Simulation summary

r2SCAN run on Th5Pr3As8 in R-3m (remark: 4f moments left out) finished: net magnetization = 0.00 μ_B/atom
r2SCAN run on Al5RhTi in P4/mmm finished: E_form = -0.61 eV per atom
RPBE run on In3Au10 in P63/m, (0001) surface finished: DFT (RPBE) adsorption energy for N* = 2.31 eV
HSE06 run on Ga2CaP2 in P63/mmc finished: net magnetization = 0.00 μ_B/atom
r2SCAN, against HSE06's band edges run on WZn2O4 in C2/c, lithium on the zinc site (Li_Zn) finished: donor CTL below the CB minimum = 0.98 eV, energy separation between the deepest defect level and the nearest band edge = 0.89 eV, acceptor ionization energy = 0.89 eV, classical capture barrier = 0.07 eV, acceptor-related emission peak energy = 0.43 eV
r2SCAN+rVV10 run on Zr6Li2BCl15 in I4/mmm finished: elastic shear modulus = 26 GPa, modulus of elasticity = 63 GPa
r2SCAN run on HfFeAl in Cmcm, (100) surface finished: work function Φ = 4.28 eV
r2SCAN run on Ir7FeSr24O48 in P-1 finished: mass density = 6.33 g/cm^3, energy relative to competing phases = 5 meV per atom, cohesion energy = 5.24 eV per atom
r2SCAN run on AlCd2AgS4 in I-42m finished: average volume per atom = 23.2 Å³/atom
r2SCAN run on Ga4Rh2Sc5 in Pbam, (130) surface finished: work function Φ = 3.68 eV
r2SCAN run on RhNiGe in Pnma, (210) surface, spin-restricted finished: work function Φ = 4.91 eV
r2SCAN run on Ga3NbZr4 in I4/mcm finished: bulk modulus = 123 GPa
r2SCAN+rVV10 run on Bi4GeS7 in P-3m1 finished: bulk modulus = 38 GPa
r2SCAN run on A15 AuV3 finished: mass density = 9.97 g/cm^3, energy relative to competing phases = -27 meV per atom, cohesion energy = 4.48 eV per atom, density of states at the Fermi energy = 1.23 per eV per atom
r2SCAN+rVV10 run on Mg3Tl2Cl8 in C2/m, (110) surface finished: specific surface energy = 0.25 J m⁻²
r2SCAN run on Zr4MgO4N in I4/m, spin-restricted finished: average volume per atom = 11.5 Å³/atom
HSE06 run on Zn2GeSiAs4 in I-4 finished: average volume per atom = 22.2 Å³/atom
r2SCAN run on AlCd2CuS4 in I-42m, (101) surface finished: specific surface energy = 0.51 J m⁻²
PBEsol run on Ti5In2N3 in R-3m finished: elastic shear modulus = 106 GPa, modulus of elasticity = 262 GPa
r2SCAN run on KCuTe in P63/mmc finished: computed minimum direct band gap = 1.07 eV
r2SCAN run on Ba24Sr11InO36 in Pm finished: average volume per atom = 19.9 Å³/atom
r2SCAN+rVV10 run on L12 Zn3Nb in Pm-3m, (110) surface finished: specific surface energy = 2.42 J m⁻²
r2SCAN run on V12O29 in C2/m, neutral vacancy on the oxygen sublattice (v_O), O-rich conditions finished: defect formation enthalpy ΔH_f = 1.76 eV
r2SCAN+rVV10 run on anti-K2NiF4-type Sr4P2O finished: computed electronic band gap = 1.51 eV
r2SCAN run on InPd7Ge2 in I4/mmm, (118) surface finished: specific surface energy = 1.32 J m⁻²
a hydrogen-like model (on r2SCAN+rVV10's band mass) run on HgCdSe2 in P-4m2, interstitial Ga (remark: a hydrogen-like estimate) finished: donor CTL below the CB minimum = 0.00 eV, energy separation between the deepest defect level and the nearest band edge = 0.03 eV
r2SCAN run on Ag3Pd3Sc2 in P63/mmc, (0001) surface finished: specific surface energy = 1.23 J m⁻²
r2SCAN+rVV10 run on SnLiBr3 in R3c finished: mass density = 4.22 g/cm^3, energy relative to competing phases = 25 meV per atom, cohesion energy = 3.08 eV per atom
a search for hops corrected in HSE06 (with a learned potential, which alone relaxed some or all structures) run on Bi6IrO12 in R-3 (remark: here with no correction for the supercell's size) finished: O vacancy migration barrier along the lowest-energy path (HSE06) = 0.89 eV
r2SCAN run on Pt4Fe5 in I4/mmm, (211) surface finished: work function Φ = 4.29 eV
HSE06 run on CaSc2O4 in Pnma finished: computed electronic band gap = 5.25 eV
r2SCAN run on VYO4 in Cmcm finished: mass density = 3.78 g/cm^3, energy relative to competing phases = 97 meV per atom, cohesion energy = 6.56 eV per atom; vs lab value: VYO4 (I41/amd): density = 4.22 g/cm³ (298 K)